Simulation summary

r2SCAN+rVV10 with HSE06 band edges run on ZrCoBi(110)/HfSe3(001) heterostructure finished: valence offset (film less substrate) = 0.492 eV, conduction offset (film less substrate) = 0.961 eV
r2SCAN+rVV10 with HSE06 band edges run on rhombohedral Al2O3(01-12)/GeSe(100) heterostructure finished: valence offset (film less substrate) = -3.41 eV, conduction offset (film less substrate) = 3.46 eV